First-principles data

amorphous form of InGaZnO$_{4}$, Zn atom (bonded to 4 O; 3.41 Å from the defect) at interstitial H (charge +1; as a hydroxyl; nearest metals Ga at 2.3 Å, Zn at 2.4 Å, Zn at 2.6 Å, In at 2.8 Å and In at 2.8 Å) by r2SCAN (remark: not checked against measurements; a learned potential made the glass; includes a lasting rearrangement of the glass; without the cell's charged background, about 0.2 eV higher per unit of positive charge; with the core hole its sign may differ) -> initial-state Zn 1s core-level shift (CLS) from the mean Zn binding energy in the defect-free film -0.04 eV, Zn 1s binding energy shift in the initial-state approximation, relative to the same atom without the defect 0.11 eV
a-GaZnO (Ga:Zn = 1:5), Zn atom (bonded to 4 O; 3.35 Å from the defect) at an O vacancy holding one H (charge -1; as H on metal; the missing O was bonded to 4 Zn; nearest metals Zn at 1.4 Å, Zn at 1.6 Å, Zn at 1.8 Å, Zn at 2.2 Å and Zn at 3.6 Å) by r2SCAN (remark: not checked against measurements; a learned potential made the glass; metals trap two of the electrons, and in HSE06 such forms are almost never as stable as charge +1; without the cell's charged background, about 0.2 eV higher per unit of positive charge; with the core hole its sign may differ) -> initial-state Zn 1s core-level shift (CLS) from the mean Zn binding energy in the defect-free film -0.06 eV, Zn 1s binding energy shift in the initial-state approximation, relative to the same atom without the defect 0.03 eV
amorphous In-Zn oxide (In:Zn = 1:3), Zn atom (bonded to 4 O; 3.45 Å from the defect) at an O vacancy (charge 0; the missing O was bonded to 2 In and 2 Zn; nearest metals In at 1.7 Å, Zn at 2.3 Å, In at 2.5 Å, Zn at 2.6 Å and Zn at 3.1 Å) by r2SCAN (remark: not checked against measurements; a learned potential made the glass; it may ionize in a larger cell; includes a lasting rearrangement of the glass; with the core hole its sign may differ) -> initial-state Zn 1s core-level shift (CLS) from the mean Zn binding energy in the defect-free film 0.06 eV, Zn 1s binding energy shift in the initial-state approximation, relative to the same atom without the defect -0.04 eV
amorphous In-Ga-Zn oxide (In:Ga:Zn = 1:4:1), Zn atom (bonded to 4 O; 3.42 Å from the defect) at an O vacancy (charge +2; the missing O was bonded to 1 In and 2 Ga; nearest metals Ga at 2.6 Å, In at 2.7 Å, Ga at 3.1 Å, Ga at 3.3 Å and Zn at 3.4 Å) by r2SCAN (remark: not checked against measurements; a learned potential made the glass; includes a lasting rearrangement of the glass; without the cell's charged background, about 0.2 eV higher per unit of positive charge; with the core hole its sign may differ) -> initial-state Zn 1s core-level shift (CLS) from the mean Zn binding energy in the defect-free film 0.35 eV, Zn 1s binding energy shift in the initial-state approximation, relative to the same atom without the defect -0.12 eV